{"compound": "LiH₅C₃O₄", "space_group": "P2₁/c", "system": "(001) surface plane", "method": "r2SCAN+rVV10", "ionization potential (IP) [eV]": 6.1}